First-principles data

PBE0-D3(BJ) gives the gas-phase reaction Mo(OEt)6 → Mo(OH)(OEt)5 + C2H4 (remark: not checked against measurements) a ΔH‡ (298 K), one step of 251.1 kJ mol⁻¹ and a single-step entropy of the transition state relative to the reactants at 298 K and 1 bar of 8 J/(mol K).
r2SCAN-D4//ωB97X-D3(BJ) gives the gas-phase reaction NH3 + SiH(OSiH3)3 → H2 + Si(NH2)(OSiH3)3 (second reactant: a molecular model of a hydride; surface modeled: silica) (remark: not checked against measurements) a singlet TS enthalpy relative to isolated reactants (T = 298 K) of 125.2 kJ mol⁻¹.
PBE0-D3(BJ)//ωB97X-D3(BJ) gives the homogeneous gas-phase silylation step SiH$_2$I$_2$ + SiH$_4$ → SiH$_3$SiHI$_2$ + H$_2$ (remark: not checked against measurements) a singlet TS enthalpy relative to isolated reactants (T = 298 K) of 238.0 kJ mol⁻¹.
RPBE//PBE0-D3(BJ) predicts that the gas-phase reaction AlH2(CH3) → AlH + CH4 (remark: the same calculation in ωB97M-V missed its lab check on main-group barriers) has an enthalpy of activation at 298 K for a single step of 267.9 kJ mol⁻¹.
r2SCAN-D4//PBE0-D3(BJ) gives the gas-phase reaction SnH3I → SnH2 + HI (remark: not checked against measurements; the saddle lies below the separated products) a ΔH‡ (298 K), one step of 156.6 kJ mol⁻¹.
r2SCAN-D4//PBE0-D3(BJ) predicts that the gas-phase reaction Ge(dmap)2 + H2O → Ge(OH)(dmap) + Hdmap (dmap: 1-dimethylamino-2-propoxo) (remark: not checked against measurements; the barrier from the reactants' complex may be much higher) has a single-step enthalpy barrier at 298 K from separated reactants of 44.7 kJ mol⁻¹.
ωB97M(2)//PBE0-D3(BJ) gives the gas-phase reaction SnI4 + HF → SnFI3 + HI (remark: not checked against measurements; the barrier from the reactants' complex may be much higher) a single-step enthalpy barrier at 298 K from separated reactants of 94.0 kJ mol⁻¹.
PW6B95-D3(BJ)//ωB97X-D3(BJ) predicts that the gas-phase protolysis Ir(MeCp)(cod) + HCOOH → Ir(HCOO)(cod) + MeCpH (MeCpH: 1-methylcyclopentadiene, cod: 1,5-cyclooctadiene) (remark: the same calculation in ωB97M-V missed its lab check on activation energies; part of the path wasn't followed, so the barrier may be higher) has a singlet TS enthalpy relative to isolated reactants (T = 298 K) of 111.9 kJ mol⁻¹.
PW6B95-D3(BJ)//ωB97X-D3(BJ) gives the gas-phase reaction RuO4 + SiCl(OSiH3)3 → RuO3(OSi(OSiH3)3)Cl (second reactant: a molecular model of a chloride; surface modeled: silica) (remark: not checked against measurements) a singlet TS enthalpy relative to isolated reactants (T = 298 K) of 115.4 kJ mol⁻¹.
ωB97M-V//ωB97X-D3(BJ) gives the gas-phase reaction HfCpCl3 + SiH(OSiH3)3 → Hf(Si(OSiH3)3)Cl3 + CpH (second reactant: a molecular model of a hydride; surface modeled: silica) (remark: not checked against measurements; the saddle lies below the separated products; another of the model's groups binds in the highest saddle, which may lie too low) a singlet TS enthalpy relative to isolated reactants (T = 298 K) of 227.7 kJ mol⁻¹.
ωB97M-V//ωB97X-D3(BJ) (ωB97X-V for some structures) gives the gas-phase reaction Ru(C6H6) + Si(NH2)4 → RuH(NHSi(NH2)3)(C6H6) (second reactant: a molecular model of an amino group; surface modeled: silicon nitride) (remark: not checked against measurements; another of the model's groups binds in the highest saddle, which may lie too low) a singlet TS enthalpy relative to isolated reactants (T = 298 K) of -76.1 kJ mol⁻¹.
ωB97M-V//PBE0-D3(BJ) gives the gas-phase reaction SiMe2(OMe)2 + NH3 → SiMe(NH2)(OMe)2 + CH4 (remark: not checked against measurements; the barrier from the reactants' complex may be much higher) a single-step enthalpy barrier at 298 K from separated reactants of 200.5 kJ mol⁻¹, a Gibbs free energy of activation at 298 K and 1 bar (one step, relative to separated reactants) of 248 kJ mol⁻¹, a Gibbs free energy of activation at 500 K and 1 bar (one step, relative to separated reactants) of 279 kJ mol⁻¹ and a Gibbs free energy of activation at 700 K and 1 bar (one step, relative to separated reactants) of 309 kJ mol⁻¹.
PBE0-D3(BJ) gives the gas-phase reaction Hf(NHMe)4 → HfH(NHMe)3 + HN=CH2 (remark: not checked against measurements; the saddle lies below the separated products) a ΔH‡ (298 K), one step of 176.4 kJ mol⁻¹ and a single-step entropy of the transition state relative to the reactants at 298 K and 1 bar of -26 J/(mol K).
r2SCAN-D4//PBE0-D3(BJ) gives the gas-phase reaction Lu(NEt2)3 → LuH(NEt2)2 + EtN=CHMe (remark: not checked against measurements; the saddle lies below the separated products) a ΔH‡ (298 K), one step of 77.3 kJ mol⁻¹.
PW6B95-D3(BJ)//ωB97X-D3(BJ) predicts that the gas-phase insertion pathway from SiCl$_4$ + SiF$_2$ to SiCl$_3$SiClF$_2$ (remark: the same calculation in ωB97M-V missed its lab check on activation energies) has a singlet TS enthalpy relative to isolated reactants (T = 298 K) of 60.5 kJ mol⁻¹.
RPBE//PBE0-D3(BJ) predicts that the gas-phase reaction SiBr3CH3 → SiBr2CH2 + HBr (remark: the same calculation in ωB97M-V missed its lab check on main-group barriers; the saddle lies below the separated products) has an enthalpy of activation at 298 K for a single step of 278.8 kJ mol⁻¹.
r2SCAN-D4//PBE0-D3(BJ) gives the gas-phase reaction AsH3 + HF → AsH2F + H2 (remark: not checked against measurements; the barrier from the reactants' complex may be much higher) a single-step enthalpy barrier at 298 K from separated reactants of 205.5 kJ mol⁻¹.
ωB97M-V gives the gas-phase reaction Ga(OtBu)3 + HF → GaF(OtBu)2 + tBuOH (remark: not checked against measurements; the saddle lies below the separated products; the reactants first form a complex; the barrier from the reactants' complex may be much higher) a single-step enthalpy barrier at 298 K from separated reactants of -50.5 kJ mol⁻¹, a Gibbs free energy of activation at 298 K and 1 bar (one step, relative to separated reactants) of -10 kJ mol⁻¹, a Gibbs free energy of activation at 500 K and 1 bar (one step, relative to separated reactants) of 18 kJ mol⁻¹, a Gibbs free energy of activation at 700 K and 1 bar (one step, relative to separated reactants) of 47 kJ mol⁻¹ and a S(TS) − ΣS(separated reactants) at 298 K and 1 bar, one step of -136 J/(mol K).
PW6B95-D3(BJ)//ωB97X-D3(BJ) predicts that the gas-phase abstraction Pt(MeCp)(CH3)3 + H → Pt(MeCp)(CH2)(CH3)2 + H2 (remark: the same calculation in ωB97M-V missed its lab check on activation energies) has a 298 K activation enthalpy for the doublet channel measured from the separated-reactant asymptote of 18.4 kJ mol⁻¹.
optB88-vdW//PBE0-D3(BJ) predicts that the gas-phase reaction SiH2I2 → SiHI + HI (remark: the same calculation in ωB97M-V missed its lab check on main-group barriers; the saddle lies below the separated products) has an enthalpy of activation at 298 K for a single step of 221.1 kJ mol⁻¹.
r2SCAN-D4//PBE0-D3(BJ) gives the gas-phase reaction CH3CH(OH)CH2NCH2 → CH3CHCHNCH2 + H2O (remark: the same calculation in ωB97M-V missed its lab check on main-group barriers) an enthalpy of activation at 298 K for a single step of 231.9 kJ mol⁻¹.
ωB97M-V//ωB97X-D3(BJ) predicts that the gas-phase silylation SiHCl3 + SiH4 → SiH3SiCl3 + H2 (remark: not checked against measurements) has a singlet TS enthalpy relative to isolated reactants (T = 298 K) of 293.7 kJ mol⁻¹.
CCSD(T)//PBE0-D3(BJ) gives the gas-phase reaction Ta(OMe)5 + H2O → Ta(OH)(OMe)4 + MeOH (remark: not checked against measurements; the saddle lies below the separated products; the reactants first form a complex; the barrier from the reactants' complex may be much higher) a single-step enthalpy barrier at 298 K from separated reactants of -20.7 kJ mol⁻¹.
r2SCAN-D4//PBE0-D3(BJ) predicts that the gas-phase reaction Ir(iPr-amd)(CO)2 + NH3 → Ir(NH2)(CO)2 + HiPr-amd (iPr-amd: N,N'-diisopropylacetamidinato) (remark: not checked against measurements; the saddle lies below the separated products; the barrier from the reactants' complex may be much higher) has a single-step enthalpy barrier at 298 K from separated reactants of -3.1 kJ mol⁻¹.